RbCsZn2As2 (P-3m1)
functional: r²SCAN
average volume per atom: 29.6 Å³ per atom